DFT results

* MgNi$_{5}$Ga$_{4}$ (P4/mmm): r²SCAN unscreened Drude plasma energy 6.40 eV, minimum Drude plasma frequency over polarization directions 5.24 eV, lowest bulk plasmon energy 16.38 eV, LSPR quality factor −ε′/ε″ (λ = 633 nm) 0.04, opaque-surface solar absorptance α$_{sol}$ 39 %, light transmittance τ$_{v}$ of a 10 nm layer 36 %
* Zn$_{3}$Ga$_{4}$Al (R$\bar{3}$m): r²SCAN shortest Zn–Ga distance 2.62 Å, shortest Ga–Al distance 2.71 Å
* Sn2Se3S (P-1): r2SCAN+rVV10 elastic modulus c$_{11}$ 26.7 GPa, elastic modulus c$_{12}$ 14.6 GPa, elastic modulus c$_{13}$ 18.1 GPa, elastic modulus c$_{22}$ 115 GPa, elastic modulus c$_{23}$ 24.9 GPa, elastic modulus c$_{33}$ 100 GPa
* YCuAg (P2$_{1}$/c): r²SCAN V$_{zz}$ at the Y nucleus -3.42 ×10²¹ V/m², EFG asymmetry parameter η at the Y site 0.24, V$_{zz}$ at the Cu nucleus 4.57 ×10²¹ V/m², EFG asymmetry parameter η at the Cu site 0.89, absolute value of the nuclear quadrupole coupling constant of copper 24.3 MHz, maximum copper nuclear quadrupole resonance (NQR) frequency 13.7 MHz
* YNi3Pt2 (P6/mmm): r²SCAN G 76.3 GPa, Young's modulus E 200 GPa, lateral contraction ratio ν 0.31, ρ 11.8 g cm⁻³, bulk modulus 175 GPa, universal elastic anisotropy (A$_{U}$) 0.22
* Mn$_{2}$TiO$_{6}$ (C2/m): r2SCAN+U+rVV10 shifted to the HSE06 gap n (λ = 589 nm, E at 40° to c) 2.13, refractive index at 589 nm for light polarized at 49° to a 2.70, refractive index along the b axis at 589 nm 2.73
* Mn5Si3-type Zr5Si3 (P63/mcm): r²SCAN Zr 4d PDOS per atom integrated over occupied states 3.1, zirconium 4d band centre (filled states only, Fermi level at zero) -1.92 eV, Si 3p PDOS per atom integrated over occupied states 3.0, silicon 3p band centre (filled states only, Fermi level at zero) -2.76 eV
* BaNiFeF7 (Cc): r2SCAN+U absolute value of the nuclear quadrupole coupling constant of nickel 8.84 MHz, maximum nickel nuclear quadrupole resonance (NQR) frequency 4.43 MHz, V$_{zz}$ at the Fe nucleus -3.88 ×10²¹ V/m², EFG asymmetry parameter η at the Fe site 0.22
* Ag$_{2}$InAl (C2/m): r²SCAN average atomic basin volume of silver from Bader analysis 20.4 Å3, average atomic basin volume of indium from Bader analysis 20.5 Å3, average atomic basin volume of aluminum from Bader analysis 13.4 Å3
* alpha-CuMoO4 (P-1): r²SCAN width of the fully spin-polarized energy window below the VBM 0.25 eV, energy separation between the spin-up and spin-down conduction band minima 0.17 eV
* AlAsO4 (I41md): r2SCAN shifted to the HSE06 gap long-wavelength index of refraction 1.90, ε$_{∞}$ 3.61, n(589 nm) 1.93, optical anisotropy Δn in the long-wavelength limit 0.059, optical birefringence at 589 nm 0.054, ν$_{d}$ 38 [lab value: AlAsO4 (trigonal, P3121): refractive index = 1.596 (at 589.6 nm)]
* Cr3PtN (P-4m2): r²SCAN E$_{f}$ -0.52 eV/atom
* Y$_{2}$CoGa$_{2}$ (C2/m): r²SCAN elastic modulus c$_{46}$ 4.1 GPa
* AgHgSF (Pmma): r²SCAN average Bader charge of Ag 0.56 e, average Bader charge of Hg 0.69 e, average Bader charge of S -0.47 e, average Bader charge of F -0.78 e
* BiMgIn$_{2}$O$_{6}$ (R3): r²SCAN separation of the two highest valence bands in the VBM spin channel 1.41 eV
* CsNa2BO3 (Pmmn): r²SCAN energy separation between the two highest valence bands 0.00 eV